Computed values

| Crystal | Space group | System | Theory | Remark | Result |
|---|---|---|---|---|---|
| Ni11AsSi4 | Amm2 | close dopant pair | GGA-PBEsol | - | electronic density of states near the Fermi level (within about 0.4 eV) 0.663 states/eV per atom; pair binding energy (negative = bound) 0.157 eV |
| Ti2V2CrC5 | R3m | - | GGA-PBEsol | doubtful: the cell's symmetry or starting geometry may have kept it from a lower structure | electronic density of states near the Fermi level (within about 0.4 eV) 0.484 states/eV per atom; largest on-site spin moment 0.000 Bohr magnetons; DOS spin polarization near E_F 0.81 % |